Computed values

RPBE gives the C-doped asymmetric (10 -9 -1 7)/(5 -11 6 7) grain boundary (22°) in hcp Ru (lowest configuration found in the search, areal density 6.75 solute atoms/nm²) (remark: not checked against measurements) an average segregation energy per solute atom, referenced to the solute's most stable site in bulk Ru (negative = bound) of -1.17 eV.